DFT results

[HISS] V_O filled by one H in amorphous InGaZnO4 (cooling rate = 3 K/ps), E_F at the CBM, chemical potentials referenced to ½O2 and ½H2 (remark: a learned potential made the glass; not checked against measurements; some of its traps are shallow in r2SCAN, and may ionise in a larger cell): formation energy standard deviation among defect sites, charge -1 = 0.56 eV
[DD-PBE0] O vacancy with one H inside, in amorphous InGaO (cation ratio In:Ga = 1:5), E_F at the CBM, chemical potentials referenced to ½O2 and ½H2 (remark: a learned potential made the glass; not checked against measurements): formation energy standard deviation among defect sites, charge +1 = 0.38 eV
[HISS] F on O's site in amorphous In-Ga-Zn oxide (In:Ga:Zn = 3:1:1), Fermi level at the conduction band minimum, against ½F2 and ½O2 (remark: a learned potential made the glass; not checked against measurements; some sites trap no further electrons): formation energy standard deviation among defect sites, charge +1 = 0.40 eV
[HSE06] interstitial O in amorphous In-Zn oxide (In:Zn = 2:1), Fermi level at the conduction band minimum, against ½O2 (remark: a learned potential made the glass; not checked against measurements, and a related check on crystals missed): formation energy standard deviation among defect sites, charge 0 = 0.21 eV, formation energy standard deviation among defect sites, charge -2 = 0.22 eV
[HSE06 (relaxed in HSE06)] V_O containing one H in a-Ga2O3, E_F at the CBM, chemical potentials referenced to ½O2 and ½H2 (remark: a learned potential made the glass; not checked against measurements): formation energy standard deviation among defect sites, charge +1 = 0.40 eV, formation energy standard deviation among defect sites, charge -1 = 0.38 eV
[DD-PBE0] F on O's site in amorphous In-Ga-Zn oxide (In:Ga:Zn = 2:1:2), Fermi level at the conduction band minimum, against ½F2 and ½O2 (remark: a learned potential made the glass; not checked against measurements; some sites trap no further electrons): formation energy standard deviation among defect sites, charge +1 = 0.34 eV
[DD-PBE0] an O vacancy in amorphous In-Ga-Zn oxide (In:Ga:Zn = 4:2:3), Fermi level at the conduction band minimum, against ½O2 (remark: a learned potential made the glass; not checked against measurements): formation energy standard deviation among defect sites, charge +2 = 0.74 eV
[r2SCAN] an O vacancy in amorphous In-Ga-Zn oxide (In:Ga:Zn = 2:1:1), Fermi level at the conduction band minimum, against ½O2 (remark: a learned potential made the glass; not checked against measurements): formation energy standard deviation among defect sites, charge +2 = 0.69 eV